DFT results

Compound; Space group; System; Functional; Theoretical bandgap [eV]; measured
MgZnO2; C2/m; -3% biaxial strain in the (001) plane; WC; 2.4; Mg0.5Zn0.5O (alloy): band gap = 4.5 eV (film, metastable solid solution)
Ni3AgSn3; Cm; -; HSE; 0.0; -